Calculated properties

| compound | space group | case | theory | remark | result |
|---|---|---|---|---|---|
| Cd5ZnO6 | C2/m | (010) surface, 9.8 Å film | HISS | - | surface energy 1.3 J/m2 |
| orthorhombic NbTa5W3 | Imm2 | - | r²SCAN | - | mean Ta–neighbor distance (8 nearest neighbors) 2.839 Å |
| rhombohedral C5Hf2Nb2V | R-3m | neutral vacancy on the Hf sublattice, 40-atom supercell, elemental reference states | WC | doubtful: it includes the strain energy of another functional's geometry | E_f 8.1 eV |
| wolframite-type NiO4W | - | Au substituting for Ni, 1/4 substitution | HSE | not the ground state | calculated occupied-unoccupied gap 1.254 eV; net magnetic moment of the simulation cell (spin only) 7 μ_B; maximum atom-resolved spin moment 1.766 μ_B |
| orthorhombic Fe2NiPt6 | Fmmm | - | HSE | doubtful: it includes the strain energy of another functional's geometry | E_f -0.4 eV atom⁻¹ |
| monoclinic C3N6Y2 | C2/m | - | PET-OMat-S (machine-learned potential) | - | incompressibility 98 GPa |
| monoclinic B8Co2MnNi4Pt | Cm | - | MACE-MPA-0 (machine-learned potential) | - | E_f -0.2 eV atom⁻¹ |
| tetragonal GdO4V | I41/a | Cl substituting for O, 1/16 substitution | HSE12 | doubtful | calculated largest eigenvalue gap in the neighborhood of the Fermi level 3.437 eV |
| cubic GeO6Sr2Zr | Fm-3m | Sb substituting for Ge, 1/4 substitution | vdW-DF2 | - | substitutional energy 2.6 eV |
| rhombohedral ordered MgW0.5Mo0.5O3 | R3 | Cl substituting for O (site 2 of 2), 1/24 substitution | GGA-PBEsol | - | substitutional energy 3.6 eV |
| Si6GeSn5 | Cm | neutral Si-on-Sn antisite (site 4 of 5), 36-atom cell, from the pure elements | r2SCAN+rVV10 | - | E_f -0.2 eV |
| tetragonal Bi2InNi2Sn | P42/mcm | - | PET-OMat-S (machine-learned potential) | - | incompressibility 72 GPa |
| orthorhombic AlPt2 | Pnma | (100) facet, film thickness 10.8 Å | mBEEF | - | DOS within ~0.2 eV of E_F 0.393 states/eV per atom |
| cubic Co7Ni | Fm-3m | Ir substituting for Co (next to 12 Co), dopant: Ir, 14.3% | PBEsol+DMFT | - | largest screened d-shell local moment in the paramagnetic phase 0.800 μ_B; largest unscreened (instantaneous) d-shell local moment 1.640 μ_B |
| orthorhombic NbPd2 | Immm | (010) facet, film thickness 9.8 Å | BLYP | doubtful: it includes the strain energy of another functional's geometry | surface energy 1.8 J/m2 |
| orthorhombic ReSe8TaW2 | Pmm2 | - | r²SCAN | doubtful: the cells may be in different spin or electronic states, so their differences needn't come from the stated change | DOS within ~0.4 eV of E_F 0.342 states/eV per atom |
| rhombohedral I6In2Zr | R-3 | two-dimensional structure, 3L | HISS | - | calculated electronic band gap 2.2 eV |
| orthorhombic ordered Mg0.125Cd0.375Hg0.5Te | Pmm2 | neutral F interstitial, 32-atom supercell, elemental reference states | SevenNet-0+D3(BJ) (machine-learned potential) | - | E_f -2.3 eV |
| tetragonal BPt2Rh4Sc2 | I4/mmm | - | SevenNet-0 (machine-learned potential) | - | Hill shear modulus 36.87 GPa; modulus of elasticity (Hill average) 103.7 GPa; C11 241.4 GPa; C12 149.6 GPa; C13 157.1 GPa; C33 252.7 GPa |
| InAl4As2Sb3 | Cm | - | GGA-PBEsol | - | length of lattice vector a 14.08 Å; b-axis lattice constant 4.271 Å; cell length c 10.45 Å |
| tetragonal AlMoV4 | P4/mmm | Tl substituting for Al, 1/4 substitution | GGA-PBEsol | - | substitutional energy 1.6 eV |
| rhombohedral C3Nb3Ti | R3m | (11-20) facet, film thickness 4.6 Å | r²SCAN | - | DOS within ~0.2 eV of E_F 0.660 states/eV per atom |
| rhombohedral C5Hf2MoZr2 | R3m | neutral Mo antisite on the Zr site (site 2 of 2), supercell of 30 atoms | HSEsol | - | DOS within ~0.4 eV of E_F 0.207 states/eV per atom |
| trigonal Cu3Ni2Pt | P3m1 | (11-20) facet, film thickness 3.9 Å | HSE | doubtful | work function 4.4 eV |